Simulation summary

| formula | system | method | remark | result |
|---|---|---|---|---|
| clean Si(001)-(2×1) | reaction PH3(g) → PH2* + H* (dissociative adsorption) at neighbouring atoms of two dimers in one row (bare Si and bare Si), in-plane supercell area 2.36 nm² | transition-state theory on r2SCAN+rVV10 | this method missed its lab check on barriers; the path was followed in a higher electronic state | lg(k/s⁻¹), adsorbed state → TS, at 400 °C 10.0; lg(k/s⁻¹), adsorbed state → TS, at 600 °C 10.6; lg(k/s⁻¹), adsorbed state → TS, at 800 °C 10.9; lg(k/s⁻¹), adsorbed state → TS, at 1000 °C 11.2 |
| gaseous Ir(CO)2⁺ | cation of: dicarbonyliridium | ωB97M-V//ωB97X-D3(BJ) | a ground state's spin is unsure; the ion may have a lower form | GS spin multiplicity 1 |